DFT results

Calculations on the reaction H2O(g) → O(surface) + H2(g) on initially clean Cu(110) after adsorption of 1.4 O atoms per nm² (0.72 nm² cell) with rev-vdW-DF2//r2SCAN+rVV10 (remark: r2SCAN+rVV10 missed its lab check) yield a mean reaction energy (from zero up to this coverage) of 0.78 eV. With PBE0-D3(BJ)//ωB97X-D3(BJ), we obtain for the dissociation of AsF<sub>2</sub> into AsF and F in the gas phase (remark: not checked against measurements) a bond dissociation energy at 0 K of 4.48 eV. With ωB97M-V//ωB97X-D3(BJ), we obtain for the polar dissociation of an isolated BiCl<sub>3</sub> molecule to BiCl<sub>2</sub>⁺ and Cl⁻ by electron impact (remark: not checked against measurements) a thermochemical threshold energy at 0 K of 7.85 eV. Calculations on an ordered monolayer of the thiol C10H5F17S (R-SH → RS* + ½ H2, R = 1H,1H,2H,2H-perfluorodecyl) on Ta(110) (clean surface) with optB88-vdW on rev-vdW-DF2 geometries (remark: this kind of calculation missed its lab check) yield a packing density with the lowest energy per molecule (out of 2.61, 3.26 and 3.72) of 3.26 molecules/nm². Calculations on a Hf atom (bonded to 4 N, and to 2 Ir of the surface) of intact adsorbed Hf(NMe2)4 on adsorbate-free Ir (111) facet (coverage 0.98 per nm²) with r2SCAN ΔSCF on r2SCAN+rVV10 geometries (remark: its lab check passed, but had no case like this; its calibration, in a metal, may not carry over; less sure for a transition metal in a compound) yield a core-level Hf 4f7/2 binding energy (from the Fermi level, calibrated to one measured line) of 15.09 eV. With r2SCAN-D4//ωB97X-D3(BJ), we obtain for the gas-phase ion-pair formation e⁻ + Ir(Me-amd)(CO) → Ir(CO)⁺ + Me-amd⁻ + e⁻ (Me-amd: N,N'-dimethylacetamidinato) (remark: not checked against measurements) a thermochemical threshold energy at 0 K of 10.65 eV. With rev-vdW-DF2//r2SCAN+rVV10, we obtain for fluorinated α-Al2O3(0001) (15.3 bridging F/nm²) with adsorbed AlCl3 (adsorbed as the whole molecule, 0.73 per square nanometre) (remark: not checked against measurements) an adsorption energy (against half a free Al2Cl6 molecule) of 0.32 eV. With ωB97M-V//ωB97X-D3(BJ), we obtain for the gas-phase dissociation TeO(OH) → TeO + OH (remark: not checked against measurements) a bond dissociation energy at 0 K of 2.74 eV. With HSE06 on r2SCAN geometries, we obtain for the (10-10) IDB* in InN (indium nitride) [P6<sub>3</sub>mc, no. 186] (under 2% compressive biaxial strain in the plane, repeated every 32 Å) (remark: not checked against measurements; a shift away from the gap comes only from the repetition) a calculated band gap narrowing of -0.005 eV, a valence band edge relative to the perfect crystal's of 0.005 eV and a conduction band edge relative to the perfect crystal's of 0.011 eV. With RPBE//rev-vdW-DF2, we obtain for CH<sub>2</sub>CH<sub>2</sub>OH(ads) → CH<sub>2</sub>CHOH(ads) + H(ads) on the Ni(111) surface (remark: not checked against measurements) a reaction energy (each species adsorbed separately) of -0.16 eV. Calculations on an O atom (bonded to 3 In and 1 Ga; 2.52 Å from the defect) at an O vacancy holding one H (charge +1; as H on metal; the missing O was bonded to 2 In, 1 Ga and 1 Zn; nearest metals In at 2.0 Å, Zn at 2.2 Å, In at 2.8 Å, Ga at 3.3 Å and Ga at 3.5 Å) in a-InGaZnO<sub>4</sub> model prepared by cooling at 270 K/ps with DFT (r2SCAN) (remark: such values missed their lab check; a learned potential made the glass; includes a lasting rearrangement of the glass) yield a quadrupole coupling C_Q of ¹⁷O of -2.25 MHz and a field-gradient asymmetry η of 0.76. Calculations on the (C<sub>Si</sub> + Vac<sub>Si</sub>) complex in Si (silicon) (charge +1, spin 1/2, about C3v symmetry, nucleus: Si with 4 Si at 2.35 to 2.38 Å, 3.4 Å from the atom with the most spin, mean of 3 alike) with hybrid DFT (HSE06) (remark: sensitive to the k-mesh) yield a net spin on the atom (in its Voronoi cell) of 0.048 electrons, a net s spin on the atom (in its PAW sphere) of 0.004 electrons, a net p spin on the atom (in its PAW sphere) of 0.020 electrons and a net d spin on the atom (in its PAW sphere) of 0.001 electrons. With PBEsol on rescaled r2SCAN geometries, we obtain for an unsupported nanowire of diameter 0.57 nm with its axis along [100], made of WSi<sub>2</sub> (tungsten disilicide) [I4/mmm, no. 139] (6 atoms per repeat, as W2Si4) (remark: partly reconstructed from the ideal cut) a density of states at the Fermi level of 0.376 states/(eV atom). With rev-vdW-DF2, we obtain for an adlayer of CN on Mo(321) (1.11 nm² cell) a mean formation energy per adsorbate (0.9 per nm², against CH4(g), NH3(g) and H2(g)) of 0.36 eV, a mean formation energy per adsorbate (2.7 per nm², against CH4(g), NH3(g) and H2(g)) of 0.33 eV, a mean formation energy per adsorbate (5.4 per nm², against CH4(g), NH3(g) and H2(g)) of 0.32 eV, a mean formation energy per adsorbate (6.3 per nm², against CH4(g), NH3(g) and H2(g)) of 0.49 eV, a mean formation energy per adsorbate (8.1 per nm², against CH4(g), NH3(g) and H2(g)) of 0.74 eV and a mean formation energy per adsorbate (9.0 per nm², against CH4(g), NH3(g) and H2(g)) of 0.88 eV. Calculations on Pd<sub>Hf</sub> in HfO<sub>2</sub> (hafnium oxide) [Pca2<sub>1</sub>, no. 29] with DFT (r2SCAN) (remark: this charge state isn't settled) yield a distance from the Pd atom to its nearest neighbour, O (charge -2) of 2.15 Å and a displacement of the Pd atom from the lattice site (charge -2) of 0.26 Å. Calculations on the etch step (*O)3SiF + HF(g) + H2O(g) → (*O)2SiF2 + *OH + H2O(g) (HF breaking the Si-O back bond, with H2O as the proton's relay) on amorphous SiO<sub>2</sub> with 1.4 × 10¹⁴ free OH groups/cm² (at the Si that starts bonded to F at 1.58, O at 1.62, O at 1.64 and O at 1.66 Å, whose 1.66 Å bond breaks, 1.45 nm² cell) with r2SCAN+rVV10 (remark: one patch of a glass that a learned potential made; one site of one small amorphous model; other bonds change too; the surface is metastable, as it has a lower form) yield a zero-point correction to the reaction energy (from the separated reactants to the separated products) of 0.12 eV. With DFT (r2SCAN), we obtain for an O atom (bonded to 3 Ga; 3.89 Å from the defect) at interstitial H (charge -1; as H on metal; nearest metals Zn at 1.7 Å, Zn at 1.7 Å, Ga at 2.8 Å, Ga at 3.0 Å and Ga at 3.4 Å) in amorphous In-Ga-Zn-O (In:Ga:Zn = 1:3:2) (remark: such values missed their lab check; a learned potential made the glass; usually not the lowest form at this charge) a quadrupole coupling C_Q of ¹⁷O of 5.61 MHz and a field-gradient asymmetry η of 0.33. Calculations on the (011) face of NiSi (nickel monosilicide) [Pnma, no. 62] (outer planes as cut: Ni2/Ni2/Si2/Si2 at depths of 0.0/0.4/1.1/2.1 Å, axes: 5.2 × 3.4 × 5.6 Å) with rev-vdW-DF2 (remark: not checked against measurements) yield a work function of 4.81 eV. In the lab, NiSi (Pnma) shows a work function of 4.82 eV. Calculations on the reaction Si-H + HCl → Si-Cl + H2 of one molecule with one Si-H bond in hydrogenated amorphous silicon carbonitride (SiCN:H) with 39% H (modelled as Si36N22C28H54) (at one 1.5 Å bond picked as typical, with the attacked Si bonded to 1 H, 1 N and 2 C, and the leaving H to 1 Si) with transition-state theory on r2SCAN+rVV10 (remark: not checked against measurements; the glass is a bond-switching model; may be several orders of magnitude too high; no tunnelling or back reaction) yield a log10 of the rate constant in s⁻¹ (once the molecule is beside the bond, 25 °C) of -11.3 and a log10 of the rate per bond in s⁻¹ (in equilibrium with the gas at 1 bar, 25 °C) of -11.4. Calculations on one N2 molecule in non-crystalline HfSiO<sub>4</sub> (at one cell's lowest site, centred 2.59 Å from the nearest atom of the undisturbed glass, closest contact N to O 2.65 Å, at rest) with r2SCAN+rVV10 (remark: a learned potential made the glass) yield a Bader charge of the molecule of -0.02 e, a bond length in the molecule of 1.111 Å, a largest displacement of an atom of the glass of 0.14 Å and a strain energy of the glass of 0.05 eV. With B3LYP-D4/C-PCM, we obtain for the reaction of the F⁻ anion with the silicon nitride model compound Si(NHSiH<sub>3</sub>)<sub>3</sub>-NH<sub>2</sub> to break the Si–N bond under aqueous conditions (3 further explicit waters, etchant at 1 mol/L, associative path) (remark: this method missed its lab check; ωB97M-V's Si-N barriers are far below those from measured etch rates) a Gibbs energy rise at 25 °C (between the two points that set ωB97M-V's barrier) of 73.0 kJ/mol. Calculations on atomic I adsorbed on Ni-terminated δ-Ni2Si(100) (axes b < a < c) precovered with 6.7 I per nm² (1.05 nm² cell) with optB88-vdW//rev-vdW-DF2 (remark: the same calculation in rev-vdW-DF2 missed its lab check on clean surfaces) yield an adsorption energy (negative if bound) of -2.17 eV and a change in adsorption energy from the clean surface (positive if weaker) of 0.89 eV. Calculations on an O atom (bonded to 2 In, 1 Ga and 1 Zn; 3.38 Å from the defect) at interstitial H (charge -1; as H on metal; nearest metals Ga at 1.6 Å, In at 2.7 Å, Zn at 2.8 Å, In at 3.1 Å and Ga at 3.5 Å) in amorphous In-Ga-Zn-O (In:Ga:Zn = 2:2:1) with HSE06 on r2SCAN geometries (remark: such values missed their lab check; a learned potential made the glass; usually not the lowest form at this charge; includes a lasting rearrangement of the glass) yield a quadrupole coupling C_Q of ¹⁷O of -2.61 MHz. Calculations on SiI<sub>4</sub>* → SiI<sub>3</sub>* + I* on Co/Si-terminated CoSi(100) with harmonic transition-state theory on RPBE//rev-vdW-DF2 (remark: an adsorbate has partly split; further bonds break past the saddle) yield a log10 of the forward rate constant in s⁻¹ (200 °C) of 12.4, a log10 of the forward rate constant in s⁻¹ (300 °C) of 12.4 and a log10 of the forward rate constant in s⁻¹ (400 °C) of 12.4.